| Compound | Symmetry | System | Functional | Result |
|---|---|---|---|---|
| TiTa6Mo5 | Cmmm, no. 65 | - | Eliashberg theory (on r²SCAN's linear response, with PBEsol's spin-orbit correction) | Sommerfeld coefficient γ (r2SCAN, SOC-corrected where applicable) 41.15 mJ/(mol K²); T_c (anisotropic Eliashberg, r2SCAN, any SOC correction included) 1.9 K; electron-phonon coupling strength 0.55; T_c (isotropic Migdal–Eliashberg) 1.8 K; relative width of the superconducting gap distribution on the Fermi surface in r2SCAN, with any spin-orbit coupling correction 39 %; defect-free London length λ_L calculated with r2SCAN, including the spin-orbit correction if any 48 nm |
| Cu3GeSe4 | I-42m | (213) surface | r²SCAN+rVV10 | specific surface energy 0.67 J/m² |
| LaGaGeH | P3m1, no. 156 | - | r²SCAN+rVV10 | phonon mean-free-path at a normalised accumulated thermal conductivity of 0.5 at 300 K (Peierls–Boltzmann equation, r²SCAN) 10.5 nm; four-phonon contribution to the total scattering rate of heat-carrying phonons at 300 K (BTE, r2SCAN) 8.2 % |
| NiPtO2 | R-3m, no. 166 | - | DFT (r2SCAN) | total magnetic moment per atom 0.26 μB/atom |